indium in R-3m / optB88-vdW (remark: doubtful: it includes the strain energy of another functional's geometry) / structural energy difference ΔE relative to the bcc phase -5.27 meV atom⁻¹
Al4In2N5Sb in P3m1 / r²SCAN+rVV10 / density of states within about 0.4 eV of the Fermi energy 0.104 states/eV per atom
Tl4Cl3Br in Pmmm / LDA / formation enthalpy -1.02 eV atom⁻¹
ZnPtTaHf in P4mm / PBE / volume 17.4 Å³/atom
Ni3PtRu3Fe in P-4m2 / PBE / formation enthalpy 0.06 eV atom⁻¹
Al8Te2Se5S in Pm / HSE06 / calculated band gap 1.66 eV
ordered Ge0.75Sn0.25I2 in P3m1 / optB88-vdW / calculated Eg (direct) 1.754 eV
TaGeC2 in P6_3mc / PBE / softest optical mode frequency at q = 0 (negative if unstable) 46.45 1/cm
ordered InP0.5As0.5 in P3m1 / PET-MAD-S 1.6 (machine-learned potential) / volume 27.0 Å³/atom
BiBaO2Cl in Cmcm, fixed PbBiO2Cl cell / PBEsol / average nearest-neighbour interatomic distance 2.448 Å / avg. NN distance at the Ba site (4 neighbors) 2.559 Å
Ga5In3Te3Se5 in P3m1, -1.5% biaxial strain parallel to (0001) / PET-OMat-S+D3(BJ) (machine-learned potential) / volume 27.7 Å³/atom
cubic Laves phase Pt2Ca / r2SCAN / density of states within about 0.2 eV of the Fermi energy 0.653 states/eV per atom / melting point 2158 K
RuTiPb2O6 in P4/mmm / PBE / formation enthalpy -1.59 eV atom⁻¹
Ge2Si in C2/m, -0.5% biaxial strain parallel to (001) / PET-MAD-S 1.6 (machine-learned potential) / softest optical mode frequency at q = 0 (negative if unstable) 90.94 1/cm
Cs2SnI6 in Fm-3m, +0.5% biaxial strain in the (110) plane / r²SCAN+D3(BJ)-ATM / strain-induced change in total energy 0.170 meV atom⁻¹ / average in-plane stress (tensile positive) 0.125 GPa
Ta5Hf2N7 in C2/m / PBE / volume 11.1 Å³/atom
L11 CuNi, uniaxially strained by -1.5% along [0001] / PBEsol / average lateral strain 0.384 %
Li2Br3 in R-3c, fixed Li2I3 cell / PBEsol / average nearest-neighbour interatomic distance 2.786 Å / avg. NN distance at the Br site (4 neighbors) 2.893 Å
Al2Li3Pd3 in Pmm2 / PET-OMat-S (machine-learned potential) / volume 14.4 Å³/atom
silicon pyrophosphate in P6_3/m / PBE / total (electronic + ionic) dielectric constant 6.2
monoclinic ZrO2 in P21/c, -2% biaxial strain in the (001) plane / PBEsol / longest O bond length in the first coordination shell 2.259 Å / out-of-plane strain ε⊥ for the (001) orientation 2.164 %
AlB6N7 in Fmm2 / LDA (remark: doubtful: it includes the strain energy of another functional's geometry) / formation enthalpy -1.35 eV atom⁻¹
GaAs in P63/mmc, at 12 GPa / PBEsol / unit cell dimension a 3.545 Å / c-axis length 6.189 Å / ρ 7.131 g/cc / average nearest-neighbour interatomic distance 2.566 Å / smallest first-neighbour distance of arsenic 2.566 Å / longest As bond length in the first coordination shell 2.566 Å [experiment: GaAs (F-43m) at ambient pressure: density 5.32 g/cm³ (semi-insulating)]
hexagonal GST, uniaxially strained by -0.5% along [1-100] / rev-vdW-DF2 / calculated Eg (direct) 0.273 eV [experiment: unstrained Ge2Sb2Te5 (hexagonal, P-3m1): optical gap 0.5 eV]